{"compound": "orthorhombic MnAlSi", "space_group": "#62", "method": "GGA-PBEsol", "volume [Å³/atom]": 11.9}